Within DFT-PBEsol, Sc2InGaN4 (Pm) is found to have a cell volume per atom of 13.7 Å3/atom. Within PET-MAD-S 1.6 (machine-learned potential), monoclinic Ba2SrIn2As3P (Cm, no. 8) is found to have a bulk elastic modulus of 39 GPa. Within DFT (LDA), Pb2GeSn (P-4m2) is found to have a cell volume per atom of 33.7 Å3/atom. rhombohedral SrAg2Au (R3m, no. 160) was studied in AM05, where its cell volume per atom equals 24.0 Å3/atom. YZnCuSi2 (I-4m2) was studied in DFT-PBEsol, where its density of states N(E) averaged over approximately EF ± 0.2 eV equals 0.309 states/eV per atom, its GH equals 54.07 GPa, its polycrystalline Young's modulus (Hill) equals 139.9 GPa, its C11 equals 190.5 GPa, its C12 equals 51.98 GPa and its C13 equals 86.92 GPa. Within r²SCAN+SOC, PbZn3TeSe3 (Pm) is found to have a formation enthalpy of -0.60 eV/atom. Within DFT-PBEsol, cubic Eu2FeH6 (Fm-3m, no. 225) (+0.5% biaxial strain in the (001) plane) (remark: without LO-TO splitting) is found to have a highest-frequency Γ mode without LO–TO splitting of 1599 cm⁻¹. tetragonal LaAgIn5 (P4/mmm, no. 123) was studied in SCAN, where its cell volume per atom equals 25.6 Å3/atom.